α-lithium azide(010) surface (film 11.5 angstroms in thickness) was studied in PBEsol, where its specific surface energy equals 0.20 J/m^2.
Mo3Ni in Pm-3n was studied in r2SCAN, where its cell parameter a equals 4.857 Å.
Within HSE06, beta-polonium(0001) surface (film 12.6 angstroms in thickness) (remark: doubtful) is found to have a density of states N(E) averaged over approximately EF ± 0.2 eV of 0.711 states/eV per atom.
A neutral vacant In site in In2GaAl4P7 in Imm2 (28 atoms/cell) was studied in r2SCAN, where its mean radial shift ⟨Δr⟩ of the defect's first neighbours (negative if inward) equals -0.187 Å and its maximum host-atom displacement Δr_max equals 0.321 Å.
Substitutional Ca on the Ti site in ramsdellite titanium dioxide (doped with 12.5% calcium) was studied in HSE06, where its theoretical electronic gap between occupied and empty levels equals 2.129 eV, its net spin magnetization integrated over the cell equals 2 μB and its maximum local spin moment equals 0.687 μB.
Within SCAN+rVV10, ordered In0.75Al0.25Sb in C2/m is found to have a density of states N(E) averaged over approximately EF ± 0.2 eV of 0.558 states/eV per atom.
Within r2SCAN, Cd8Zn8SeO15 in R3m is found to have a maximum local spin moment of 0.004 μB.
A neutral vacant Na site in NaGdS2 (sodium gadolinium sulfide) in R-3m (28 atoms/cell) was studied in HSE06, where its net spin magnetization integrated over the cell equals 48 μB and its maximum local spin moment equals 6.866 μB.
ordered Sb2AsTe0.5Se1.5 in Cm was studied in r2SCAN+D3(BJ), where its theoretical electronic band gap equals 0.00 eV.
BaMnPtO6 in P312 was studied in CHGNet 0.3.0 (machine-learned potential), where its polycrystalline shear modulus in the Voigt-Reuss-Hill approximation equals 23.11 GPa, its polycrystalline Young's modulus (Hill) equals 62.33 GPa, its C11 equals 113.4 GPa, its C12 equals 62.90 GPa, its C13 equals 48.51 GPa and its C33 equals 83.77 GPa.
Sn4Ge4SSe7 in Pm was studied in r2SCAN0, where its theoretical largest eigenvalue gap in the neighborhood of the Fermi level equals 1.785 eV and its theoretical electronic gap between occupied and empty levels equals 1.785 eV.
ordered Cd2Zr0.5Ti0.5O4 in P2221 was studied in MACE-MPA-0 (machine-learned potential), where its polycrystalline shear wave velocity equals 2.545 km/s and its ΘD (elastic) equals 352.5 K.